First-principles data

| crystal | space group | case | theory | result | experiment |
|---|---|---|---|---|---|
| hexagonal KMo3Se3 | P6_3/m | - | r²SCAN | K0 35 GPa | - |
| trigonal Ge3Se2Te | P-3m1 | - | r2SCAN+rVV10 | net magnetization 0.0 Bohr magnetons per atom | - |
| monoclinic AlCuSTe | Cc | - | r²SCAN | formation enthalpy -0.7 eV per atom | - |
| cubic MgO4Ti2 | - | - | GGA-PBEsol | mass density 4.09 g/cm^3; formation energy ΔEcp relative to the most competing phases 42 meV/atom; DOS(EF) 0.62 per eV per atom | density 4.05 g/cm³ (spinel, pycnometry) |
| monoclinic Ag2FeMn2O12P3 | C2 | - | the RPA on the spins' coupling (on r2SCAN+U's orbitals) | E_AFM − EFM (RPA) -9 meV per magnetic atom | - |
| ZnAlON | Pmc21 | - | AFQMC on cohesion (against r2SCAN) | ΔE_coh (AFQMC − DFT) 0.00 eV per atom | - |
| orthorhombic BaFSe | Cmce | (210) facet | r2SCAN+rVV10 | surface energy γ 0.6 J/m^2 | - |
| orthorhombic CrFO | Pmn2_1 | - | r2SCAN+U+rVV10 | net magnetization 0.0 Bohr magnetons per atom | - |
| orthorhombic NiO4Ta | Cmmm | - | r²SCAN | net magnetization 0.0 Bohr magnetons per atom | - |
| GdMg5Sb4 | P-3m1 | (0001) surface | r²SCAN | surface energy γ 0.4 J/m^2 | - |
| Ta5B6 | Cmmm | - | r²SCAN | shear modulus of elasticity 228 GPa; elastic modulus (E) 549 GPa | - |
| cubic InPdTi6 | Pm-3 | (211) facet | r²SCAN | workfunction 3.7 eV | - |